Simulation summary

HISS gives orthorhombic Pb2O3 (001) [Pnma, no. 62] (film thickness 5.9 Å) an ionization potential of 6.27 eV.
HISS predicts that a sheet of In2SiS3 [P-1] (1 layer) has an ionization potential of 5.74 eV.
r2SCAN meta-GGA predicts that the (110) surface of Cs2NaScH6 [Fm-3m] (9.4 Å film) has an ionization potential of 5.15 eV.
vdW-DF-C09 predicts that the (110) surface of Cs2PtF6 [Fm-3m] (12.7 Å film) has an ionization potential of 6.46 eV.
DFT (PBEsol) gives monoclinic CaH2PbO2Br2 (010) [Cm, no. 8] (film thickness 7.8 Å) an ionization potential of 5.83 eV.
MS-B86bl predicts that rhombohedral Ca2BiSb (11-20) [R3m, no. 160] (film thickness 4.9 Å) has an ionization potential of 3.75 eV.
MGGAC gives trigonal CsGaBiH (11-20) [P3m1, no. 156] (film thickness 11.3 Å) an ionization potential of 3.98 eV.
optB88-vdW gives the (010) surface of roterbärite (CuPdBiSe3) (film thickness 11.9 Å) an ionization potential of 5.34 eV.